Crystal  Case  Method  Remark  Bond length Al-C [Å]  Bond length Al-F (to the surface) [Å]  Height above the adsorbate-free surface's top heavy atom [Å]
amorphous Al$_{2}$O$_{3}$ surface at a coverage of 7.2 F atoms per nm²  Al atom (bonded to 2 C, and to F of the surface) of intact adsorbed AlMe3, surface coverage 0.90 nm⁻²  r2SCAN+rVV10  one small patch, and a learned potential made the glass; the surface is metastable, as it has a lower form; partly dissociated, with a bond stretched by over 18%; at best metastable, as a reacted form is lower; a bond of the surface opens  1.93  1.81  1.7